First-principles data

Within r2SCAN meta-GGA, W solute at the Σ9(221)[11̄0] STGB in fcc Rh (one impurity atom per 0.87 nm²) (remark: this method missed its lab check) is found to have an energy change on moving the solute from a substitutional site in bulk Rh to the most stable segregation site of -0.17 eV.